According to a learned potential, on slabs that it relaxed and DFT didn't, AlTi₂O₅F (space group No. 87) has a mean surface energy of the equilibrium shape, from slabs that a learned potential relaxed and DFT didn't of 0.86 J/m², a share of the equilibrium shape on its main form of face, from slabs that a learned potential relaxed and DFT didn't of 57 %, a flatness of the equilibrium shape, from slabs that a learned potential relaxed and DFT didn't of 1, an elongation of the equilibrium shape, from slabs that a learned potential relaxed and DFT didn't of 1.8 and a sphericity of the equilibrium shape, from slabs that a learned potential relaxed and DFT didn't of 0.87. At the a learned potential, on slabs that it relaxed and DFT didn't level, BaMgGa₂ (space group No. 141) (face: (0 0 1)) shows a mean surface energy of the equilibrium shape, from slabs that a learned potential relaxed and DFT didn't of 0.45 J/m², a share of the equilibrium shape on its main form of face, from slabs that a learned potential relaxed and DFT didn't of 21 %, a flatness of the equilibrium shape, from slabs that a learned potential relaxed and DFT didn't of 1, an elongation of the equilibrium shape, from slabs that a learned potential relaxed and DFT didn't of 1.1, a sphericity of the equilibrium shape, from slabs that a learned potential relaxed and DFT didn't of 0.98 and a share of the equilibrium shape on {001}, from slabs that a learned potential relaxed and DFT didn't of 0.00 %. At the a learned potential, on slabs that it relaxed and DFT didn't level, CaCoSi (space group P4/nmm) shows a mean surface energy of the equilibrium shape, from slabs that a learned potential relaxed and DFT didn't of 1.00 J/m², a share of the equilibrium shape on its main form of face, from slabs that a learned potential relaxed and DFT didn't of 48 %, a flatness of the equilibrium shape, from slabs that a learned potential relaxed and DFT didn't of 2.26, an elongation of the equilibrium shape, from slabs that a learned potential relaxed and DFT didn't of 1 and a sphericity of the equilibrium shape, from slabs that a learned potential relaxed and DFT didn't of 0.83. At the a learned potential, on slabs that it relaxed and DFT didn't level, Hf₂Te (space group No. 194) (face: (0 0 1)) shows a mean surface energy of the equilibrium shape, from slabs that a learned potential relaxed and DFT didn't of 1.47 J/m², a share of the equilibrium shape on its main form of face, from slabs that a learned potential relaxed and DFT didn't of 47 %, a flatness of the equilibrium shape, from slabs that a learned potential relaxed and DFT didn't of 1, an elongation of the equilibrium shape, from slabs that a learned potential relaxed and DFT didn't of 1, a sphericity of the equilibrium shape, from slabs that a learned potential relaxed and DFT didn't of 0.96 and a share of the equilibrium shape on {001}, from slabs that a learned potential relaxed and DFT didn't of 17 %. At the a learned potential, on slabs that it relaxed and DFT didn't level, CaTa8O18F6 (space group Pmmm) shows a mean surface energy of the equilibrium shape, from slabs that a learned potential relaxed and DFT didn't of 0.76 J/m², a share of the equilibrium shape on its main form of face, from slabs that a learned potential relaxed and DFT didn't of 41 %, a flatness of the equilibrium shape, from slabs that a learned potential relaxed and DFT didn't of 1.09, an elongation of the equilibrium shape, from slabs that a learned potential relaxed and DFT didn't of 2.16 and a sphericity of the equilibrium shape, from slabs that a learned potential relaxed and DFT didn't of 0.78. At the a learned potential, on slabs that it relaxed and DFT didn't level, Ru₂O₂F₅ (space group No. 2) shows a mean surface energy of the equilibrium shape, from slabs that a learned potential relaxed and DFT didn't of 0.45 J/m², a share of the equilibrium shape on its main form of face, from slabs that a learned potential relaxed and DFT didn't of 24 %, a flatness of the equilibrium shape, from slabs that a learned potential relaxed and DFT didn't of 1.11, an elongation of the equilibrium shape, from slabs that a learned potential relaxed and DFT didn't of 1.34 and a sphericity of the equilibrium shape, from slabs that a learned potential relaxed and DFT didn't of 0.90. According to a learned potential, on slabs that it relaxed and DFT didn't, Cs₄MgIn₂As₄ (space group No. 49) has a mean surface energy of the equilibrium shape, from slabs that a learned potential relaxed and DFT didn't of 0.17 J/m², a share of the equilibrium shape on its main form of face, from slabs that a learned potential relaxed and DFT didn't of 50 %, a flatness of the equilibrium shape, from slabs that a learned potential relaxed and DFT didn't of 1.45, an elongation of the equilibrium shape, from slabs that a learned potential relaxed and DFT didn't of 3.22 and a sphericity of the equilibrium shape, from slabs that a learned potential relaxed and DFT didn't of 0.69. According to a learned potential, on slabs that it relaxed and DFT didn't, Nb₂O₅ (space group No. 82) has a mean surface energy of the equilibrium shape, from slabs that a learned potential relaxed and DFT didn't of 0.95 J/m², a share of the equilibrium shape on its main form of face, from slabs that a learned potential relaxed and DFT didn't of 63 %, a flatness of the equilibrium shape, from slabs that a learned potential relaxed and DFT didn't of 1, an elongation of the equilibrium shape, from slabs that a learned potential relaxed and DFT didn't of 1.1 and a sphericity of the equilibrium shape, from slabs that a learned potential relaxed and DFT didn't of 0.86.